Calculated properties

According to r2SCAN, Rb4NaNp3O12 (No. 229) has an enthalpy of formation of -2.71 eV/atom.